## La2PdPt4Zn3 (P-4m2)
r²SCAN results
electrons per atom (filled shells, La 5d): 2.2
band centre from the Fermi level (filled shells, La 5d): -3.03 eV
electrons per atom (filled shells, La 4f): 0.2
band centre from the Fermi level (filled shells, La 4f): -2.30 eV
electrons per atom (filled shells, Pd 4d): 9.4
band centre from the Fermi level (filled shells, Pd 4d): -2.73 eV

## CuAlSeS (Cc)
r2SCAN shifted to the HSE06 gap results
calculated onset above band gap: 0.21 eV
onset of direct absorption at 10 per μm: 3.89 eV
direct absorption at 589 nm: 0.00 per μm
efficiency of an ideal solar cell 0.5 μm thick by direct absorption: 6.4 %

## Pu2Si2O7 (C2/m)
r²SCAN results
electron density of states mass: 17 m_e
effective density of conduction states at 300 K: 1.7e+21 per cm³
distance to the next conduction band of its spin: 0.05 eV
hole density of states mass: 34 m_e
effective density of valence states at 300 K: 5e+21 per cm³
distance to the next valence band of its spin: 0.04 eV

## CoPdF6 (R-3)
r2SCAN+U results
net moment: 0.38 μB per atom